compound	symmetry	case	theory	electronic DOS in a window of about ±0.4 eV centered on the Fermi energy [states/eV per atom]
AuCuSn₂	P3m1, trigonal	point defect V_Sn[0] (site 2 of 6), 36-site supercell	PBEsol	0.360